Simulation summary

formula, space group, functional, bulk modulus [GPa]
indium iron iridium oxide (In₃FeIr₄O₁₄), R-3m, DFT (PBEsol), 190
Zr2GaC, P63/mmc, DFT (PBEsol), 138
matlockite-type barium hydride chloride, -, DFT (r2SCAN), 36
In₂Ga₂TeSe₂S, Pm, rev-vdW-DF2, 25
indium manganese gallium fluoride (InMnGaF₆), P312, DFT (PBEsol), 37
MnFe₇ intermetallic, Cmmm, MEAM (force field), 169
Zn₂Sn₂GeO₈, C2/m, MACE-MPA-0 (machine-learned potential), 55
IrCo₈ intermetallic, I4/mmm, DFT (PBEsol), 239